DFT results

Sb substituting for Te in Hf2Se3Te (space group C2/m) (1 in 4) was studied in r2SCAN meta-GGA, where its density of states within about 0.4 eV of the Fermi level equals 0.160 states/eV per atom.
HfPd14Ag (space group P4/mmm) was studied in optB86b-vdW, where its density of states within about 0.4 eV of the Fermi level equals 1.150 states/eV per atom.
KBa3Nb4O12 (space group P4/mmm) was studied in vdW-DF-cx, where its density of states within about 0.4 eV of the Fermi level equals 0.225 states/eV per atom.
Within HSE06 hybrid DFT, In substituting for Ti in L12 TiPt3 (space group Pm-3m) (1 in 8) is found to have a density of states within about 0.4 eV of the Fermi level of 0.224 states/eV per atom.
Within DFT (PBEsol), Hf3TiN4 (space group C2/m) is found to have a density of states within about 0.4 eV of the Fermi level of 0.353 states/eV per atom.
Sn substituting for Ge (8-fold site) in CaZn4Ge3 (space group P4/mmm) (1 in 12) was studied in HSE06 hybrid DFT, where its density of states within about 0.4 eV of the Fermi level equals 0.147 states/eV per atom.
Sn2Si6C2Ge5P (space group Cm) (far pair) was studied in HSE06 hybrid DFT, where its density of states within about 0.4 eV of the Fermi level equals 0.130 states/eV per atom.
La6SbTe3S2 (space group C2/m) was studied in BEEF-vdW, where its density of states within about 0.4 eV of the Fermi level equals 0.673 states/eV per atom.
D019 WCo3 (space group P63/mmc) was studied in HSE12s (remark: doubtful: the run may have ended in a false, metastable or unconverged electronic or spin state), where its density of states within about 0.4 eV of the Fermi level equals 0.400 states/eV per atom, its spin polarisation near the Fermi level equals -7.37 % and its largest spin moment on one atom equals 2.424 μB.
Nb substituting for Ta in HfZrTaS6 (space group P3m1) (1 in 4) was studied in HSE06 hybrid DFT, where its density of states within about 0.4 eV of the Fermi level equals 0.219 states/eV per atom.
Within HISS, Y5Ga2Sn (space group Fmmm) is found to have a density of states within about 0.4 eV of the Fermi level of 0.636 states/eV per atom.
Within HSE06 hybrid DFT, the (001) surface of TaIr (space group Pmma) (4.8 Å film) is found to have a density of states within about 0.4 eV of the Fermi level of 0.535 states/eV per atom.
Within WC, A15 triniobium aluminide is found to have a density of states within about 0.4 eV of the Fermi level of 1.311 states/eV per atom.
Co2AgAl2 (space group R3m) was studied in DFT (PBEsol), where its density of states within about 0.4 eV of the Fermi level equals 0.856 states/eV per atom, its spin polarisation near the Fermi level equals -37.82 % and its largest spin moment on one atom equals 1.100 μB.
Within r²SCAN+SOC, As substituting for Ge (next to 5 Ge, 2 Mo and 3 W) in WMo4Ge10 (space group Fmmm) (1 in 30) is found to have a density of states within about 0.4 eV of the Fermi level of 0.218 states/eV per atom.
Within DFT (PBEsol), a neutral O interstitial in Pt5Cu7 (space group C2/m) (36-atom cell) is found to have a density of states within about 0.4 eV of the Fermi level of 0.694 states/eV per atom.
Within HSE06 hybrid DFT, Nb substituting for Ta in TaCoSi (space group Pnma) (1 in 8) is found to have a density of states within about 0.4 eV of the Fermi level of 0.209 states/eV per atom.
Y8GaSb3Te4 (space group R-3m) was studied in HSEsol, where its density of states within about 0.4 eV of the Fermi level equals 0.238 states/eV per atom.
Within HISS, Al_Ge in Sr2Cu3Ga4Ge (space group P-4m2) (substitution level 1/4) is found to have a density of states within about 0.4 eV of the Fermi level of 0.314 states/eV per atom.
Within r²SCAN+SOC, KZrTe2 (space group R3m) is found to have a density of states within about 0.4 eV of the Fermi level of 0.542 states/eV per atom.
Au5Ag2Cu (space group C2/m) was studied in HSE06 hybrid DFT, where its density of states within about 0.4 eV of the Fermi level equals 0.243 states/eV per atom.
Within DFT-LDA, Ag_Pt in YPt2Cu (space group P4/mmm) (substitution level 1/16) is found to have a density of states within about 0.4 eV of the Fermi level of 0.239 states/eV per atom.
Ta_Ti in Ti8Co2PdSb4 (space group C2) (substitution level 1/16) was studied in DFT (PBEsol), where its density of states within about 0.4 eV of the Fermi level equals 0.930 states/eV per atom.
Within HSE06 hybrid DFT, Ca_Mg (4-fold site) in β′-Mg9Si5 (substitution level 1/18) is found to have a density of states within about 0.4 eV of the Fermi level of 0.043 states/eV per atom.